Q: What does r2SCAN, harmonic give for the Ba-Mg-Al compound BaMg<sub>11</sub>Al (#12)?
A: The r2SCAN frequency of the lowest optical mode at Γ (negative values denote imaginary frequencies) is 91 cm-1, the ω<sub>max</sub>(Γ) (r2SCAN, no LO-TO splitting) is 326 cm-1, the lowest cell-doubling phonon frequency (r2SCAN, negative if imaginary) is 52 cm-1, the frequency of the most unstable phonon mode from r2SCAN (negative, or 0 if all modes are stable) is 0 cm-1, the maximum phonon wavenumber at the r2SCAN level is 332 cm-1 and the ⟨ω<sub>ph</sub>⟩ (r2SCAN) is 171 cm-1.

Q: What does the study of adsorption in the RPA (on RPBE's orbitals and r2SCAN's structures) give for the (100) face of Ag<sub>2</sub>NiF<sub>4</sub> (silver nickel fluoride) (#14) (sites: 2)?
A: The adsorption energy of CO in the random phase approximation is -0.43 eV and the ΔE<sub>RPA</sub>(top − best non-top site) for CO is -0.25 eV.

Task: estimate the DFT (r2SCAN) result for the Zr-Ta-Al compound Zr<sub>2</sub>Ta<sub>4</sub>Al<sub>7</sub> (#166) (remark: the magnetic order is undecided).
Answer: net magnetic moment μ 0.04 μB per atom

Q: What does DFT (r2SCAN) give for Y<sub>4</sub>CN (#74)?
A: The shear modulus is 46 GPa and the elastic modulus (E) is 116 GPa.

Task: estimate the DFT (r2SCAN) result for Ta<sub>6</sub>S (tantalum sulfide) (#15).
Answer: net magnetic moment μ 0.00 μB per atom

Q: What does DFT (r2SCAN) give for anti-ThCr2Si2-type Er<sub>2</sub>BiO<sub>2</sub>?
A: The equilibrium crystal shape (ECS) elongation is 1, the equilibrium crystal shape (ECS) flatness is 1.062, the largest {hkl} Wulff area fraction is 38 %, the average surface energy of the equilibrium crystal shape is 0.93 J/m2, the formation energy E<sub>f</sub> of 5 nm NPs is -2.857 eV per atom and the Wulff shape sphericity Ψ is 0.92.

Task: estimate the DFT (r2SCAN) result for Fe<sub>3</sub>GaN (iron gallium nitride) (#166).
Answer: maximum local magnetic moment 2.22 μB, magnetization 0.00 T, magnitude of the spin polarisation P at the Fermi energy 0.00 % and energetic preference for ferromagnetism over the lowest-lying alternative ordering -14 meV per magnetic atom

Task: estimate the r2SCAN+rVV10 result for In<sub>3</sub>Te<sub>4</sub> (indium telluride) (#166).
Answer: E<sub>form</sub> -0.35 eV per atom